Compound, Symmetry, Case, Method, Remark, "Reorganisation energy λ for q = -2, starting at the q = -1 equilibrium geometry [eV]"
monoclinic HfO2, P21/c, "Ir on Hf's site, net spin 0 μB at charge -1 and 1 μB at charge -2", HISS, a lower electronic state was found; one charge is never the lowest (negative U); from an extrapolated curve; such values missed their lab check, 1.84